Simulation summary

- substitutional Gd on the Hf site at the 90° head-to-tail (011) domain wall of orthorhombic Pca2_1 HfO2, b↔c twin, twin operation (a,c,b), charge state -1, defect at (0.5, 0.5, 0) in the nonpolar parent cell, wall area 74 Å² per defect, O atoms remain in their cation tetrahedra during wall motion: HSE06 on r²SCAN+rVV10 geometries (remark: not checked against measurements; the periodic cell distorts the wall's potential step; the wall slides freely from some places; uncorrected for its images' field, which can attract the wall) overall barrier to wall passage through the defect, lower-barrier direction 0.237 eV, overall DW propagation barrier across the defect site (harder direction) 0.272 eV
- gas-phase activation of SiH4 by Ir(Me-amd)(CO)2 to give the oxidative addition product IrH(Me-amd)(SiH3)(CO)2, Me-amd: N,N'-dimethylacetamidinate: transition-state theory with Eckart tunneling on PW6B95-D3(BJ)//ωB97X-D3(BJ) (remark: the same calculation in ωB97M-V missed its lab check on rates; may be far slower at low pressure) log₁₀[k∞(100 °C)/(cm³ molec⁻¹ s⁻¹)] -21.2, log₁₀[k∞(200 °C)/(cm³ molec⁻¹ s⁻¹)] -19.6, log₁₀[k∞(300 °C)/(cm³ molec⁻¹ s⁻¹)] -18.6, log₁₀[k∞(400 °C)/(cm³ molec⁻¹ s⁻¹)] -17.8
- clean Cu(110) surface, reaction BuSH → SBu* + H* (by S-H scission; BuSH = butanethiol), 1.08 nm² supercell, gas pressure 10 Pa: transition-state theory on optB88-vdW//r²SCAN+rVV10 (remark: r2SCAN+rVV10 missed its lab check on sticking probabilities; assumes that the H is carried off) log10(net TOF / s⁻¹) at 150 °C, without competing reactions 4.4, log10(net TOF / s⁻¹) at 250 °C, without competing reactions 4.4, log10(net TOF / s⁻¹) at 350 °C, without competing reactions 4.3, log10(net TOF / s⁻¹) at 450 °C, without competing reactions 4.3
- B13N2 in R-3m: r²SCAN+rVV10//rev-vdW-DF2 (remark: not checked against measurements; has imaginary modes; its phonons are doubtful) free energy of formation from α-rhombohedral boron and N2 gas (1 bar) at 200 °C, harmonic approximation -0.187 eV/atom, free energy of formation from α-rhombohedral boron and N2 gas (1 bar) at 300 °C, harmonic approximation -0.177 eV/atom, free energy of formation from α-rhombohedral boron and N2 gas (1 bar) at 400 °C, harmonic approximation -0.167 eV/atom
- slab model of the antipolar orthorhombic Pbca HfO2 (100) surface (free-standing, 6 cation layers), orientation given for a 10.0 × 5.2 × 5.0 Å bulk cell, top and bottom each with 2 × (O exchanged for 2 F) per 26 Å²: r²SCAN+rVV10 (remark: not checked against measurements) relative change in interlayer spacing from the bulk value for cation layers 1 and 2 (layer 1 at the surface, mean of the two faces) 10.2 %, relative change in interlayer spacing from the bulk value for cation layers 2 and 3 (layer 1 at the surface, mean of the two faces) -1.0 %, relative change in interlayer spacing from the bulk value for cation layers 3 and 4 (layer 1 at the surface, mean of the two faces) 1.6 %
- dissociation step *SiCl2N(CH3)2 → *N(CH3)2 + *SiCl2 on the (100) facet of CoSi terminated by both Co and Si: rev-vdW-DF2 (remark: not checked against measurements) surface reaction energy ΔE, each adsorbate in its own cell 0.47 eV
- clean (010) face of orthorhombic NiSi (Pnma, shortest axis b), Si atom (bonded to 2 H and 2 N, and to 2 Ni of the surface) of intact adsorbed SiH2(NMe2)2, areal coverage of 0.89 per square nanometer: RPBE ΔSCF on r²SCAN+rVV10 geometries (remark: its lab check passed, but had no case like this; the thin slab distorts; the surface is metastable, as it has a lower form) Fermi-referenced Si 2p3/2 XPS binding energy calibrated to a single measured peak 101.11 eV, Si 2p3/2 core-level shift with respect to the substrate line 1.43 eV
- CaF2 in Fm-3m, P substitutional on Ca: DD-RSH-CAM (remark: this charge state isn't settled) minimum P–F interatomic distance in charge state -2 1.71 Å, distance of the P atom from the lattice site, charge -2 1.07 Å, minimum P–Ca interatomic distance in charge state -4 2.66 Å, distance of the P atom from the lattice site, charge -4 1.34 Å, minimum P–Ca interatomic distance in charge state -5 2.79 Å, distance of the P atom from the lattice site, charge -5 1.29 Å